First-principles data

the gas-phase reaction SiMe3(NSi2H6) → SiMe3 + NSi2H6, NSi2H6: disilylamido by ωB97M-V//PBE0-D3(BJ) (remark: not checked against measurements) → enthalpy of bond dissociation at 298 K 492.7 kJ mol⁻¹, ΔG (298 K, 1 bar) 433 kJ mol⁻¹, ΔG (500 K, 1 bar) 394 kJ mol⁻¹, ΔG (700 K, 1 bar) 355 kJ mol⁻¹
nitrogen substituting for oxygen in amorphous indium zinc oxide with In:Zn = 1:2, charge -1, as a nitride ion, with N bonded to Zn at 1.93 Å, Zn at 1.96 Å, In at 2.11 Å, In at 2.26 Å by r2SCAN (remark: a learned potential made the glass) → highest harmonic vibrational frequency of the defect atoms (host fixed) 646 cm⁻¹, Bader charge of that N -1.53 e
1-dimethylamino-2-propanol adsorbed on bare Cu(111), molecularly adsorbed at 1.14 per nm² by rev-vdW-DF2 → shortest N-Cu bond length between adsorbate and surface 2.28 angstrom
transition state of the gas-phase oxidative addition Ir(MeCp) + CH4 → IrH(MeCp)(CH3), step 2 of the 2-step singlet mechanism by ωB97X-D3(BJ) → C–H distance (bond broken in the reaction) 1.21 angstrom, C–H Mayer BO (bond cleaved in the reaction) 0.69, separation of the iridium and carbon atoms between which the reaction forms a bond 2.13 angstrom, MBO of the Ir–C bond that forms in the reaction 0.54, separation of the iridium and hydrogen atoms between which the reaction forms a bond 1.79 angstrom, MBO of the Ir–H bond that forms in the reaction 0.34
BH2(ads) on Ru(0001) by rev-vdW-DF2 (remark: this method missed its lab check) → energy of formation from BH3(g) and H2(g) -2.30 eV
C2H6 adsorbed on bare TiSi2(001), Strukturbericht type C54, molecularly adsorbed at 0.64 per nm² by r²SCAN+rVV10 (remark: the thin slab distorts; the surface is metastable, as it has a lower form) → total Bader charge summed over the adsorbate atoms, net of nuclear charge -0.05 e, Δφ upon adsorption -0.25 eV
hydroxylated anatase TiO2(001), with 4.7 terminal OH per nm², after replacing 3.1 OH per nm² by F, 1.28 nm² cell by r²SCAN+rVV10 (remark: a rebuilt layer, which a real surface needn't reach) → broken backbonds per supercell 1
unsupported slab model of β-Ga2O3(001) built from 6 cation layers of the C2/m crystal, 2×1 slab with H2O adsorbed on both sides, 1 per 37 Å² on each, indexed to a 12.2 × 3.0 × 5.8 Å cell by LDA on r²SCAN+rVV10 geometries (remark: not checked against measurements) → energy relative to the bulk β (C2/m) phase and free H2O at 0 K 99.3 meV per cation
polar o-HfO2 with 3.12% of the cations replaced by Ca and 1.56% of the O sites left vacant as compensation, film orientation (001), biaxial strain -2%, one Hf31CaO63 SQS, switching path: uniform, polar ↔ spacer layer swap by PBEsol (remark: not checked against measurements) → transition-state energy for polarization switching, relative to the initial polar state 74.9 meV per formula unit, E_reversed − E_initial (dopants fixed in place) 23.9 meV per formula unit, Ps = ΔP/2 along the c axis 55.8 μC/cm²
the gas-phase dissociation TeMe(SiH3) → TeMe + SiH3 by ωB97M-V//ωB97X-D3(BJ) (remark: not checked against measurements) → 0 K bond dissociation energy 2.59 eV
SiH3(NiPr2) adsorbed on amorphous Al2O3 with 7.2 F per nm², coverage 0.90 per nm², intact by HSE06-D3//r²SCAN+rVV10 (remark: not checked against measurements; one small patch, and a learned potential made the glass; the surface is metastable, as it has a lower form; a bond of the surface opens) → adsorbate binding energy Eb (more negative = stronger binding) -1.30 eV
free pair of neutral rubidium and silver atoms, lowest-energy state found, with respect to the isolated atoms by scalar-relativistic MP2 (remark: not checked against measurements) → interatomic potential at 1.6 Å 15.05 eV, interatomic potential at 1.8 Å 6.283 eV, interatomic potential at 2 Å 2.291 eV, interatomic potential at 2.2 Å 0.336 eV, interatomic potential at 2.4 Å -0.693 eV, interatomic potential at 2.6 Å -1.240 eV